compound	space group	method	remark	alloy formation enthalpy from the P21/c parent compounds IrN2 and IrP2 [meV per atom]
Ir4P3N5	P1	AM05	doubtful: it includes the strain energy of another functional's geometry	85.32
Ir4P5N3	#1	TPSS	doubtful: it includes the strain energy of another functional's geometry	80.31